Simulation summary

| Formula | Method | Remark | Empirical-model Hv [GPa] | Longitudinal sound speed in the polycrystalline material [km/s] | Polycrystalline shear wave velocity [km/s] | Debye temperature from elastic constants [K] | experiment |
|---|---|---|---|---|---|---|---|
| zinc-blende gallium antimonide | optB86b-vdW | doubtful | 4.282 | 3.978 | 2.285 | 245.2 | Knoop hardness = 450 kgf/mm², or 4.41 GPa (25 g load, orientation-dependent), longitudinal speed of sound = 4.3 km/s, transverse speed of sound = 2.52 km/s, Debye temperature = 265 K (bulk value) |